Computed values

compound, space group, system, functional, remark, result
SrNiPtZn2, #63, -, PBEsol, -, Voigt–Reuss–Hill shear modulus 30.70 GPa; Hill-averaged Young's modulus 83.06 GPa; Poisson's ratio (Voigt–Reuss–Hill average) 0.353; vL (polycrystal) 3.948 km s⁻¹; shear sound speed (polycrystalline) 1.883 km s⁻¹; Debye temperature ΘD from the average sound velocity 240.1 K
KNa3Pt2H4, #115, -, LDA, doubtful, hole effective mass mh* harmonically averaged over directions 5.493 m₀
Sc3CoNi2, #123, -, r2SCAN, -, magnetic moment 0.1 μ_B/atom
ZnCdSSe, #8, -0.5% equibiaxial strain in (001), Stillinger-Weber (force field), -, elastic strain energy 0.456 meV/atom; direction-averaged in-plane stress σip (positive for tension) -0.605 GPa